- Mg1 O12 Pu3 Rb4 (space group Im-3m): r2SCAN average electron effective mass 3.40 m₀
- Ag2 Gd1 S4 Tb1 (space group Cmm2): r2SCAN average electron effective mass 0.49 m₀
- C22H24CoN4O8 (space group P-1): r2SCAN+rVV10 average electron effective mass 12.00 m₀
- C17H10F4N2 (space group P-1): r2SCAN+rVV10 average electron effective mass 9.60 m₀
- Cs2 F6 Ir1 Na1 (space group Fm-3m): r2SCAN average electron effective mass 2.00 m₀
- B2 Hf1 O6 Sn1 (space group R-3): r2SCAN average electron effective mass 1.10 m₀
- Ir2(SO4)3 (space group R-3): r2SCAN average electron effective mass 4.40 m₀
- CsRbIn2I8 (space group R-3): r2SCAN+rVV10 average electron effective mass 0.67 m₀
- C12H12N4 (space group C2/c): r2SCAN+rVV10 average electron effective mass 2.60 m₀
- CmH2Br (space group R-3m): r2SCAN+rVV10 average electron effective mass 5.20 m₀
- Br1 Cl2 Na3 (space group P-3m1): r2SCAN average electron effective mass 0.39 m₀
- C14H6Cl2F4N6 (space group P2_1/c): r2SCAN+rVV10 average electron effective mass 16.00 m₀
- perovskite FeTiO3: r2SCAN+U average electron effective mass 1.50 m₀
- Ag1 Cl4 Cs1 Zn1 (space group P2_1/m): r2SCAN+rVV10 average electron effective mass 0.43 m₀
- C18H14N4O6Zn (space group P-1): r2SCAN+rVV10 average electron effective mass 4.30 m₀
- Cu2 O5 S1 (space group Pnnm): r2SCAN average electron effective mass 5.40 m₀
- hexagonal GeSb4Te7: HSE06 with spin–orbit coupling average electron effective mass 0.10 m₀
- monoclinic telluric acid (H6TeO6): r2SCAN+rVV10 average electron effective mass 0.61 m₀
- In2 Mo1 O6 (space group P4_2/mnm): r2SCAN average electron effective mass 0.72 m₀
- Au1 Br1 Cs4 F2 (space group I4/mmm): r2SCAN+rVV10 average electron effective mass 0.67 m₀
- C4H12I5N (space group C2/c): r2SCAN+rVV10 average electron effective mass 0.36 m₀
- Mn2HfSe4 (space group P4122): r2SCAN average electron effective mass 0.38 m₀
- C10H16N6O6 (space group P2_1/c): r2SCAN+rVV10 average electron effective mass 15.00 m₀
- La2AgPdO6 (space group P-1): r2SCAN average electron effective mass 3.70 m₀